Calculated properties

| Crystal | Method | ΔE vs. initial structure [eV] |
|---|---|---|
| Si: the Si(001) surface with 4 O added, structure 056b1c | PBEsol | -0.72 |